Simulation summary

[r2SCAN] Hg3AsO4Br [P213, cubic]: centroid of the Hg-projected phonon DOS = 75 1/cm, centroid of the As-projected phonon DOS = 309 1/cm, centroid of the O-projected phonon DOS = 423 1/cm, centroid of the Br-projected phonon DOS = 96 1/cm
[r2SCAN+rVV10] Ca5BaTe6 [C2/m, monoclinic]: centroid of the Ba-projected phonon DOS = 94 1/cm, centroid of the Ca-projected phonon DOS = 152 1/cm, centroid of the Te-projected phonon DOS = 91 1/cm
[r2SCAN] MnC4N6 [P42/mnm, tetragonal]: centroid of the Mn-projected phonon DOS = 169 1/cm, centroid of the C-projected phonon DOS = 837 1/cm, centroid of the N-projected phonon DOS = 580 1/cm
[r2SCAN+U] Cr3Sr2O8 [P-1, triclinic]: centroid of the Sr-projected phonon DOS = 147 1/cm, centroid of the Cr-projected phonon DOS = 323 1/cm, centroid of the O-projected phonon DOS = 439 1/cm
[r2SCAN+U+rVV10] CrCl3 [C2/m]: centroid of the Cr-projected phonon DOS = 253 1/cm, centroid of the Cl-projected phonon DOS = 207 1/cm
[r2SCAN+rVV10] HgNa4As2 [R-3m, rhombohedral]: centroid of the Na-projected phonon DOS = 144 1/cm, centroid of the Hg-projected phonon DOS = 69 1/cm, centroid of the As-projected phonon DOS = 130 1/cm
[r2SCAN] EuIrGe2 [Cmcm]: centroid of the Eu-projected phonon DOS = 86 1/cm, centroid of the Ir-projected phonon DOS = 116 1/cm, centroid of the Ge-projected phonon DOS = 161 1/cm
[r2SCAN+rVV10] BiCa3As [Pmmn, orthorhombic]: centroid of the Ca-projected phonon DOS = 158 1/cm, centroid of the Bi-projected phonon DOS = 68 1/cm, centroid of the As-projected phonon DOS = 137 1/cm
[r2SCAN+U] LiCaCrF6 [P-31c]: centroid of the Li-projected phonon DOS = 361 1/cm, centroid of the Ca-projected phonon DOS = 224 1/cm, centroid of the Cr-projected phonon DOS = 345 1/cm, centroid of the F-projected phonon DOS = 300 1/cm
[r2SCAN] InF2 [C2/m, monoclinic]: centroid of the In-projected phonon DOS = 138 1/cm, centroid of the F-projected phonon DOS = 270 1/cm
[r2SCAN] urusovite (CuAlO5As): centroid of the Cu-projected phonon DOS = 204 1/cm, centroid of the Al-projected phonon DOS = 475 1/cm, centroid of the As-projected phonon DOS = 332 1/cm, centroid of the O-projected phonon DOS = 489 1/cm
[r2SCAN] Al3Mn4 [C2/m, monoclinic]: centroid of the Mn-projected phonon DOS = 177 1/cm, centroid of the Al-projected phonon DOS = 259 1/cm
[r2SCAN] ScGa [Cmcm]: centroid of the Sc-projected phonon DOS = 179 1/cm, centroid of the Ga-projected phonon DOS = 154 1/cm
[r2SCAN+rVV10] InAgP2Se6 [P-31c, trigonal]: centroid of the Ag-projected phonon DOS = 52 1/cm, centroid of the In-projected phonon DOS = 106 1/cm, centroid of the P-projected phonon DOS = 369 1/cm, centroid of the Se-projected phonon DOS = 137 1/cm
[r2SCAN+rVV10] B1 CaTe: centroid of the Ca-projected phonon DOS = 160 1/cm, centroid of the Te-projected phonon DOS = 93 1/cm
[r2SCAN+rVV10] ZrK4Te4 [P42/nmc, tetragonal]: centroid of the K-projected phonon DOS = 97 1/cm, centroid of the Zr-projected phonon DOS = 185 1/cm, centroid of the Te-projected phonon DOS = 78 1/cm